ωB97M-V/SMD//B3LYP-D4 run on aqueous-phase TS2 for Si-N bond dissociation of the silicon nitride cluster Si(NHSiH3)(OH)2-NHSiH3 by HF accompanied by H3O⁺, 3 further explicit waters, etchant at 1 mol/L, its parts already together, associative path; at this point: H transfer finished: Wiberg index of the scissile Si–N bond to the leaving group = 0.43, IAO atomic charge on the departing N atom = -0.94 e
ωB97M-V/SMD//B3LYP-D4 run on second TS of Si-N bond scission by H3PO4 in aqueous solution (Si(NH2)2(OH)-NHSiH3 cluster model of silicon nitride), no further explicit waters, etchant at 1 mol/L, associative path; at this point: H transfer (remark: the vibrations don't confirm a saddle) finished: Wiberg index of the scissile Si–N bond to the leaving group = 0.75, central Si atomic charge (IAO) = 1.76 e, IAO atomic charge on the departing N atom = -1.19 e
ωB97M-V/SMD//B3LYP-D4 run on second intermediate species formed as HF splits the silicon–nitrogen bond of SiF3-N(CH3)SiH3 (a cluster mimicking SiCN) in aqueous solution, 3 further explicit waters, etchant at 1 mol/L, associative path; at this point: adduct finished: Wiberg index of the scissile Si–N bond to the leaving group = 0.48, central Si atomic charge (IAO) = 2.04 e, IAO atomic charge on the departing N atom = -0.81 e
ωB97M-V/SMD//B3LYP-D4 run on second transition state in the aqueous cleavage of the Si-N bond of Si(OSiH3)3-NHSiH3 (a cluster model of silicon oxynitride) by HF with HCl, 3 further explicit waters, etchant at 1 mol/L, its parts already together, associative path; at this point: Si-N breaks finished: Wiberg index of the scissile Si–N bond to the leaving group = 0.17, central Si atomic charge (IAO) = 1.95 e, IAO atomic charge on the departing N atom = -0.98 e